Simulation summary

Q: What does rMS-RPBEl give for Pd₂Pb₂SeS (#4) (superlattice with 4/4 periodicity)?
A: The theoretical band gap is 0.00 eV.

Task: estimate the DFT-HSE06 result for Ni₅CuIn₂ (#166).
Answer: theoretical band gap 0.00 eV

Q: What does DFT-r2SCAN give for SnPbSb₂O₄ICl (#8) (superlattice with 2/2 periodicity)?
A: The theoretical band gap is 2.13 eV.

Q: What does DFT-HSE06 give for Mn₂CoSn (#216)?
A: The theoretical band gap is 0.00 eV.

Task: estimate the HSE12s result for Pt2Mo-type MoNi₂ (#71).
Answer: theoretical band gap 0.00 eV

Task: estimate the MS-PBEl result for In₄TeS (#12) (superlattice with 2/2 periodicity).
Answer: theoretical band gap 0.00 eV

Task: estimate the DFT (LDA) result for Ca₄Pt₄ZnCd (#59) (superlattice with 2/2 periodicity).
Answer: theoretical band gap 0.00 eV

Q: What does DFT-HSE06 give for Ag4InBi (F-43m)?
A: The theoretical band gap is 0.00 eV.

Q: What does DFT-PBEsol give for La₂Y₂GePTe₂ (#65) (superlattice with 1/1 periodicity)?
A: The theoretical band gap is 0.00 eV.

Q: What does rev-vdW-DF2 give for a sheet of Ga₂TeSe?
A: The theoretical band gap is 1.16 eV.

Task: estimate the BLYP result for CsCl-type MnRh.
Answer: theoretical band gap 0.00 eV

Task: estimate the DFT-HSE06 result for NbIrSi (#216).
Answer: theoretical band gap 1.20 eV

Task: estimate the DFT-r2SCAN result for Ni₈N (#225).
Answer: theoretical band gap 0.00 eV

Task: estimate the DFT-HSE06 result for Nb₅RuSi₂ (#115).
Answer: theoretical band gap 0.00 eV

Task: estimate the LDA+U result for Am₂O₂BrCl (#99) (superlattice with 1/1 periodicity).
Answer: theoretical band gap 1.65 eV

Task: estimate the mBEEF result for KO (#64).
Answer: theoretical band gap 3.02 eV